First-principles data

Calculations on an In atom (bonded to 5 O and 1 H; to 6 O without the defect; 1.99 Å from the defect) at an O vacancy holding two H (charge +2; as one H on metal and a hydroxyl; the missing O was bonded to 3 In and 1 Zn; nearest metals In at 2.1 Å, In at 2.1 Å, In at 2.6 Å, Zn at 2.7 Å and Ga at 3.2 Å) in amorphous InGaZnO4 (cooled at 3 K/ps) with LAK on r²SCAN geometries (remark: such values missed their lab check, which had only other elements; a learned potential made the glass) yield a ¹¹⁵In C_Q of -135 MHz.